Calculated properties

crystal  case  theory  remark  net GPC (Ru, 400 °C) [atoms/nm²]
thermal ALD of Ru on Ru(0001) from Ru(chd)(CO)3, then HCHO  doses: 10 Pa for 2 s then 100 Pa for 10 s, with 5 s purges, chd: 1,3-cyclohexadiene  a mean-field microkinetic model on RPBE//rev-vdW-DF2 (worse than guessing on published processes)  this model missed its lab check; the model has no sink for the precursor's carbon, so any that stays limits growth; no growth of Ru, with solid C favoured; that may be false, as this functional puts deposition too far uphill; a gap in growth may be false, as a full layer can jam in the model  0.039